EtOH adsorbed on bare Ti(0001), coverage 0.84 per nm², intact / r2SCAN+rVV10 (remark: the slab's magnetism is unchecked; the slab's magnetism is probably much exaggerated; at best metastable, as a reacted form is lower in r2SCAN+rVV10) / ΔΦ_ads -0.87 eV / absolute Hirshfeld spin moment of the adsorbate 0.31 μB
atomic O adsorbed on bare Al(111), coverage 0.91 per nm² / r2SCAN+rVV10 / ΔΦ_ads -0.05 eV / absolute Hirshfeld spin moment of the adsorbate 0.00 μB
Al(N(CH3)2)(Me-amd) adsorbed on Al-terminated θ-CuAl2(001), Me-amd: N,N'-dimethylacetamidinate / rev-vdW-DF2 / ΔΦ (after minus before adsorption) at one adsorbate per 1.83 nm² -0.54 eV / highest harmonic wavenumber of the adsorbate 2999 cm^-1
Al(MeCp)(CH3) adsorbed on Al/Sc-terminated Al3Sc(111) / rev-vdW-DF2 / ΔΦ (after minus before adsorption) at one adsorbate per 1.16 nm² -0.53 eV / highest harmonic wavenumber of the adsorbate 3117 cm^-1
Al(NMe2)3 adsorbed on bare RuAl(110), coverage 1.00 per nm², intact / r2SCAN+rVV10 / ΔΦ_ads -1.30 eV